According to r²SCAN, Zr$_{3}$AgO [Cmcm] has a real part of the dielectric function at 633 nm of 0.60 and an imaginary dielectric function ε$_{2}$(633 nm) of 26.
At the r²SCAN level, Pd$_{7}$SnSb$_{2}$ [I4/mmm] shows a real part of the dielectric function at 633 nm of -7.8 and an imaginary dielectric function ε$_{2}$(633 nm) of 17.
According to r²SCAN, NbPd$_{5}$Al [P4/mmm] has a real part of the dielectric function at 633 nm of 19 and an imaginary dielectric function ε$_{2}$(633 nm) of 37.
According to r²SCAN, Li$_{2}$La$_{3}$Pb$_{4}$ [C2/m] has a real part of the dielectric function at 633 nm of 5.5 and an imaginary dielectric function ε$_{2}$(633 nm) of 19.
According to r²SCAN, Pd$_{2}$PtSe$_{4}$ [Imma] has a real part of the dielectric function at 633 nm of -1.5 and an imaginary dielectric function ε$_{2}$(633 nm) of 21.
At the r²SCAN level, Y$_{5}$ZrP$_{6}$ [C2/m] shows a real part of the dielectric function at 633 nm of 10 and an imaginary dielectric function ε$_{2}$(633 nm) of 10.
According to r2SCAN+rVV10, YGaTe$_{2}$ [R$\bar{3}$m] has a real part of the dielectric function at 633 nm of 18 and an imaginary dielectric function ε$_{2}$(633 nm) of 2.7.
According to r²SCAN, Y$_{2}$Zn$_{3}$Al [Fmmm] has a real part of the dielectric function at 633 nm of -5.7 and an imaginary dielectric function ε$_{2}$(633 nm) of 11.